Calculated properties

According to HSE06, interstitial O in amorphous InGaZnO4 (cooled at 270 K/ps) (at a site where it rests at charge 0 as a peroxide ion, with O bonded to Ga at 1.90 Å, Ga at 2.04 Å, and O bonded to In at 2.31 Å, Zn at 2.31 Å, In at 2.63 Å) (remark: a learned potential made the glass; not checked against measurements, and a related check on crystals missed; the RPA puts such levels lower in energy; one site in one model) has a (0/2-) CTL below the CBM of 0.93 eV.